DFT results

crystal & case & theory & remark & segregation energy from a substitutional site in bulk Al (negative if bound) [eV] \\
\hline
Hg at the Σ9 (221)[1-10] symmetric tilt grain boundary in fcc Al & substituting for Al 1.8 Å from the boundary plane, one solute atom per 0.96 nm² & DFT (r2SCAN) & this method missed its lab check & -0.27 \\